Formula	Space group	Functional	Remark	HgTe–CdTe mixing energy (F-43m endmembers as reference) [meV per atom]
ordered Cd0.25Hg0.75Te	P-43m	hybrid DFT (HSE06)	doubtful: it includes the strain energy of another functional's geometry	9.312